First-principles data

| crystal | symmetry | system | theory | remark | structural energy difference relative to the Pnnm form [meV/atom] |
|---|---|---|---|---|---|
| In$_{2}$Se | P6$_{3}$/mmc, #194 | - | WC | doubtful: it includes the strain energy of another functional's geometry | -57.43 |
| WSb$_{2}$ | Pa-3, #205 | - | LDA (VWN) | doubtful: it includes the strain energy of another functional's geometry | 451.7 |
| CN | P63mc | - | vdW-DF-cx | doubtful: it includes the strain energy of another functional's geometry | 1563 |
| GaS | P6$_{3}$/mmc, #194 | initial structure: NiAs type | DFT-LDA | doubtful: it includes the strain energy of another functional's geometry | 146.3 |